Computed values

* AgCu4Sn (F-43m, No. 216), neutral Ag vacancy (V_Ag), 24-atom cell, chemical potentials of the pure elements: PET-MAD-S 1.6 (machine-learned potential) formation energy E_f 0.83 eV